Calculated properties

CuAgBiF8 [Cm], -2.25% [100] uniaxial strain by v2-sregTM => largest local magnetic moment (spin contribution) 0.746 μB
Fe3As2O8 [P-1], under biaxial strain of -1% in the (001) plane by HSE => largest local magnetic moment (spin contribution) 3.540 μB, elastic strain energy 1.405 meV per atom, mean biaxial stress (tension positive) -1.639 GPa